| compound | symmetry | case | method | remark | E_surf [J m⁻²] |
|---|---|---|---|---|---|
| Hf2AlSi2 (100) | Immm, no. 71 | 3.8 Å film | HSE06 | doubtful: it includes the strain energy of another functional's geometry | 1.81 |
| Y3Pd2 (100) | P4/mbm, no. 127 | 3.8 Å film | optB88-vdW | doubtful: it includes the strain energy of another functional's geometry | 1.36 |
| CaAl2Si2-type BaMg2As2 (11-20) | P-3m1, no. 164 | 11.2 Å film | HSE12s+SOC | doubtful: it includes the strain energy of another functional's geometry | 0.73 |
| Ag2Cu7Al3 (010) | Imm2, no. 44 | 16.6 Å film | EAM (force field) | - | 1.50 |
| SrCrNiP2 (100) | I-4m2, no. 119 | 11.4 Å film | PBEsol | - | 1.50 |
| BaAg2GaGe | P4/nmm | (100) surface, 9.1 Å film | r2SCAN | - | 0.81 |
| Sr5CaZn6 | Cmmm | (100) surface, 8.0 Å film | HSE06 | doubtful: it includes the strain energy of another functional's geometry | 0.58 |
| SrFeCoSi2 | I-4m2 | (100) surface, 7.9 Å film | HISS | doubtful: it includes the strain energy of another functional's geometry | 0.41 |
| Zr6RuIn | R-3 | (10-10) surface, 11.7 Å film | r2SCAN | - | 1.83 |
| TaPd (110) | P4/nmm, no. 129 | 9.3 Å film | EAM (force field) | - | 1.70 |
| Sc5Ag4In | P4/mmm | (110) surface, 9.6 Å film | r2SCAN+SOC | doubtful: it includes the strain energy of another functional's geometry | 1.22 |
| WMo2Co2 (100) | I4mm, no. 107 | 10.8 Å film | r2SCAN+rVV10 | doubtful: it includes the strain energy of another functional's geometry | 3.56 |
| La2NiGa6 (111) | Fm-3m, no. 225 | 20.4 Å film | PBEsol | - | 1.24 |
| YbFe2 (10-10) | P6_3/mmc, no. 194 | 4.3 Å film | PBEsol | doubtful | 1.34 |
| IrCo4Ni3 (11-20) | P3m1, no. 156 | 6.3 Å film | PBEsol | - | 2.74 |
| KAuI4 | P21/c | (001) surface, 20.3 Å film | HSE06 | - | 0.08 |